Calculated properties

Crystal, Space group, Functional, Computed band gap [eV]
C9H12N2O6, P1, HSE06, 4.3